Computed values

With PBEsol, we obtain for CuTe2Zr6 (space group P-62m, hexagonal) a calculated energy band gap of 0.00 eV.